DFT results

DFT (r2SCAN) predicts that tetragonal Sc3MnCo2 [P4/mmm, no. 123] has an average Bader volume per Sc atom of 11.4 Å3, an average Bader volume per Mn atom of 24.6 Å3 and an average Bader volume per Co atom of 21.6 Å3.

DFT (r2SCAN) predicts that the 197Au Mössbauer effect in tetragonal Sr4AuN [I4_1/a, no. 88] has a quadrupole splitting (QS) at the Au site of 0.91 mm/s, a principal EFG component V_zz at the Au site of 8.61 ×10²¹ V/m² and a η_Q(Au) of 0.00.

DFT (r2SCAN) gives hexagonal La3FeGa5 [P-62m, no. 189] a θ_CW of -259 K.

hybrid DFT (HSE06) predicts that Mn at an interstitial site (Mn_i) in zinc-blende Ge0.5Si0.5 has an E_ZPL (electron capture, initial charge +2) of 0.73 eV, a relaxation energy for electron capture in charge state +2 of 0.10 eV, an average vibrational quantum for electron capture by a centre of charge +2 of 34 meV, a photoluminescence peak energy for radiative recombination of a conduction-band electron with the defect in charge state +2 of 0.63 eV and a 300 K emission peak width (FWHM) for capture of a CBM electron by the +2 charge state of 0.18 eV.

DFT (r2SCAN) gives orthorhombic Ca2Au2Zn [Immm, no. 71] an absolute value of eQV_zz/h at the gold nucleus of 326 MHz and a highest-frequency Au NQR line of 167 MHz.

r2SCAN+SOC predicts that hexagonal HfMn6Ga2Sn4 [P6/mmm, no. 191] has a Hf orbital moment for magnetization along the c axis of -0.052 μB, a Mn orbital moment for magnetization along the c axis of 0.017 μB, a Ga orbital moment for magnetization along the c axis of 0.001 μB, a Hf orbital moment for magnetization along the a axis of -0.048 μB, a Mn orbital moment for magnetization along the a axis of 0.021 μB and a Ga orbital moment for magnetization along the a axis of -0.004 μB.

r2SCAN with HSE06 band edges predicts that Ba on the Tm site (Ba_Tm) in double perovskite Ba2TmNbO6 (growth conditions giving the lowest defect formation energy) (remark: further charges may be stable) has an E_form at the VBM (q = -1) of 3.66 eV.

DFT (r2SCAN) gives Tl in contact with InAlAs2(001) an interfacial energy per unit area (γ_int) of 0.67 J/m².

r2SCAN+rVV10 with HSE06 band edges predicts that F on O's site in Ca4Bi2O [I4/mmm] (in the growth that favours it most) (remark: further charges may be stable) has a formation energy with the Fermi level at midgap of -0.17 eV.

HSE06+SOC gives holes in orthorhombic CuRhSnS4 [Imma, no. 74] a maximum power factor per unit relaxation time (PF/τ) for Seebeck magnitudes ≥ 100 μV/K at 300 K of 15 ×10¹⁰ W/(m K² s).

DFT (r2SCAN) gives the 193Ir Mössbauer effect in orthorhombic LaIrAuAl5 [Imm2, no. 44] a quadrupole splitting (QS) at the Ir site of 0.12 mm/s.

r2SCAN+SOC gives RbGdTe4 [P4/nbm] a magnetic anisotropy constant K of 0.18 MJ/m³ and a magnetocrystalline anisotropy energy of 0.24 meV per magnetic atom.

r2SCAN+rVV10 gives the TiN(001)–TiC(110) interface a work of separation (WoS) of 2.47 J/m², a min(W_sep, 2γ_metal) of 2.47 J/m² and a wetting angle of 67 °.

r2SCAN+rVV10 with HSE06 band edges predicts that O on the Te site (O_Te) in tetragonal Rb5LiO2Te [P4/mmm, no. 123] (growth conditions giving the lowest defect formation energy) has a formation energy with the Fermi level at midgap of 1.04 eV.

hybrid DFT (HSE06) predicts that triclinic EuCoF6 [P-1, no. 2] has a calculated E_g (direct) of 4.27 eV.

DFT (r2SCAN) gives HfFeCoGa [F-43m] a minimum hafnium–cobalt bond distance d_min of 2.62 angstrom.

r2SCAN+SOC gives orthorhombic V3Ru4Ga [Pmmm, no. 47] a magnetocrystalline anisotropy energy of 0.019 meV per magnetic atom.

DFT (r2SCAN) gives tetragonal BaSrIr2N2 [P-4m2, no. 115] a principal EFG component V_zz at the Ir site of -55.4 ×10²¹ V/m², a η_Q(Ir) of 0.08, an absolute value of eQV_zz/h at the iridium nucleus of 1093 MHz and a highest-frequency Ir NQR line of 547 MHz.

r2SCAN+rVV10 with HSE06 band edges predicts that TiAlN2(001) [rock salt (100)] on a BiS2(10-1) substrate (remark: this method failed a lab check: a barrier's change between two metals on one substrate) has an electron barrier height of 0.55 eV.

r2SCAN+rVV10 gives monoclinic Ga2TeSeS [Cc, no. 9] a root-mean-square displacement of Ga along one axis at 0 K of 0.045 angstrom, a root-mean-square displacement of Te along one axis at 0 K of 0.040 angstrom, a root-mean-square displacement of Se along one axis at 0 K of 0.051 angstrom and a root-mean-square displacement of S along one axis at 0 K of 0.053 angstrom.

r2SCAN+rVV10 gives a BAs(111)B/RbHoS2(0001) stack an interface dipole of 3.92 eV.

r2SCAN+rVV10 gives a SnO2(100)/trigonal SiO2(10-10) stack a minimum interfacial distance of 1.66 angstrom.

DFT (r2SCAN) gives orthorhombic Y4Cu3Al [Pmm2, no. 25] a magnetic moment per atom of 0.01 μ_B/atom.

r2SCAN+U gives rhombohedral Ga2CrVO6 [R3, no. 146] an rms vibrational amplitude of oxygen in the c direction at 298 K of 0.071 angstrom and an rms displacement of O perpendicular to c at 298 K of 0.066 angstrom.